ScInO3 (#194) (with the lattice vectors of InGaO3) was studied in SevenNet-0 (machine-learned potential), where its lowest zone-center optical phonon frequency (negative if imaginary) equals 57.68 cm^-1.